DFT results

bare Ru(0001) surface, tricarbonyl(1,3-cyclohexadiene)ruthenium adsorbed on a full inhibitor layer of pyridine (bound by pyridine → pyridine*; 2.5 per nm²), 1.57 nm² cell, gas at 10 Pa
functional: transition-state theory on r²SCAN+rVV10
remark: not checked against measurements; it binds more strongly between the inhibitors; with estimated vibrations
log10 of the equilibrium fractional coverage by the intact molecule at 250 °C, ignoring reactions: -8.0

amorphous SiO2 with 4.1 OH per nm², WF6 adsorbed on a full inhibitor layer of acetic acid (bound by AcOH + OH* → C2H3O2* + H2O; 3.4 per nm²), 1.45 nm² cell, gas at 10 Pa
functional: transition-state theory on ωB97M-V//r²SCAN+rVV10
remark: not checked against measurements; one patch of a glass that a learned potential made; the slab has a lower form; with estimated vibrations
log10 of the equilibrium fractional coverage by the intact molecule at 400 °C, ignoring reactions: -9.3

amorphous Al$_2$O$_3$ surface bearing 7.2 OH groups per nm², MoCl5 adsorbed on a full inhibitor layer of butyl(dimethylamino)dimethylsilane (bound by SiMe2(nBu)(NMe2) + H* → SiC6H15* + C2H7N; 2.7 per nm²), 1.11 nm² cell, gas at 10 Pa
functional: transition-state theory on r²SCAN+rVV10
remark: not checked against measurements; one patch of a glass that a learned potential made; the slab has a lower form; with estimated vibrations
log10 of the equilibrium fractional coverage by the intact molecule at 400 °C, ignoring reactions: -8.7

bare W(110), dicarbonyl(methylcyclopentadienyl)(nitrosyl)molybdenum adsorbed on a full inhibitor layer of aniline (bound by aniline → C6H6N* + ½ H2; 2.0 per nm²), less one molecule per cell,, 1.48 nm² cell, gas at 10 Pa
functional: transition-state theory on rev-vdW-DF2//r²SCAN+rVV10
remark: not checked against measurements; the adsorbed molecule has taken so much charge that it has all but reacted; with estimated vibrations
log10 of the equilibrium fractional coverage by the intact molecule at 250 °C, ignoring reactions: 0.0